We ran r2SCAN+rVV10 on cesium lanthanum silver sulfide (CsLa2Ag3S5) (#63) and found that its m*_DOS (electrons) is 0.33 m_e, its CB effective density of states at room temperature is 4.8e+18 per cm³, its gap to the next-higher conduction band is 0.51 eV, its mh* is 1.5 m_e, its hole density-of-states effective mass is 2.3 m_e and its effective valence band density of states (300 K) is 8.8e+19 per cm³.
When MnNiPtCu intermetallic (#216) is calculated with r²SCAN, the relative change in magnetic moment per unit volumetric strain, (dM/M)/(dV/V) is 0.50 and the bulk modulus under hydrostatic loading is 175 GPa.
When Rb6Au2OF (#166) is calculated with r2SCAN+rVV10, the occupation n_4p per Rb atom is 5.9, the mean energy of the filled rubidium 4p states measured from the Fermi level is -12.78 eV, the occupation n_5d per Au atom is 9.9, the mean energy of the filled gold 5d states measured from the Fermi level is -4.22 eV, the occupation n_2p per O atom is 5.3 and the mean energy of the filled oxygen 2p states measured from the Fermi level is -1.77 eV.
When calcium lanthanum sulfide (CaLa3S4) (#65) is calculated with r²SCAN, the EFG tensor eigenvalue Vzz for Ca is 0.11 ×10²¹ V/m², the calcium electric field gradient (EFG) asymmetry parameter is 0.45, the absolute value of eQV_zz/h at the calcium nucleus is 0.112 MHz and the highest NQR transition frequency for Ca is 0.023 MHz.
We ran r²SCAN on nickel platinum germanide (NiPt3Ge4) (#6) and found that its occupation n_4p per Ge atom is 2.7 and its mean energy of the filled germanium 4p states measured from the Fermi level is -4.57 eV.
We ran r²SCAN on Fe6CN (#148) and found that its calculated density is 7.34 g/cm3.
When CsCl-type BaS is calculated with r2SCAN+rVV10 shifted to the HSE06 gap, the direct contribution to the absorption coefficient at 589 nm is 0.00 per μm and the photovoltaic efficiency limit of a 0.5 μm film from direct optical transitions is 11.6 %.
When K2NpI4Cl2 (#12) is calculated with r2SCAN+rVV10, the m*_DOS (electrons) is 9.7 m_e, the CB effective density of states at room temperature is 7.6e+20 per cm³, the spacing of the two lowest conduction bands in the spin channel of the CBM is 0.01 eV, the mh* is 2.4 m_e, the hole density-of-states effective mass is 2.7 m_e and the effective valence band density of states (300 K) is 1.1e+20 per cm³.
When Sr3Pt4Ge2 (C2/m) is calculated with r²SCAN, the real part of the dielectric function at 633 nm is 1.0 and the imaginary dielectric function ε2(633 nm) is 12.
We ran HSE06 on KHo(SO4)2·H2O (#14) (remark: 4f levels left out) and found that its calculated minimum direct band gap is 7.63 eV.
When sodium cerium chloride (Na3Ce5Cl18) (#174) is calculated with r2SCAN+U, the average volume per atom is 25 A^3/atom.
We ran r2SCAN with spin–orbit coupling on skutterudite Sn3Ir2Te3 and found that its SOC-induced valence-band spin splitting is 0.00 meV, its coefficient α of the SOC-induced valence-band spin splitting is 0.00 eV Å, its conduction-band spin splitting is 0.00 meV and its CB spin-splitting coefficient α is 0.00 eV Å.
We ran HSE06 on CsNaMgTe2 (C2/m) and found that its calculated band-gap energy is 2.9 eV.
We ran r²SCAN on CaZn9In2 intermetallic (#166) and found that its product of resistivity and electron mean free path along the least favourable axis is 14.8 ×10⁻¹⁶ Ω m².
When CdHfSiO5 (C2/c) is calculated with HSE06, the calculated band-gap energy is 4.6 eV.
We ran r2SCAN+rVV10 on SnSO4 (Pnma) and found that its effective mass of holes in the a direction is 0.96 m_e, its m*h,∥c is 1.9 m_e and its hole effective mass along b is 4.0 m_e.